DFT results

## Hf(NH)F3(ads) → Hf(NH)F2(ads) + F(ads) on HfN(100) with mixed Hf/N termination
rev-vdW-DF2 results
Hf-F distance in the transition state (breaking bond): 3.58 Å
magnitude of the transition state's imaginary frequency (rigid slab): 79 cm-1
net Bader charge on the adsorbate in the transition state: -1.36 e
zero-point correction to the forward barrier: -0.02 eV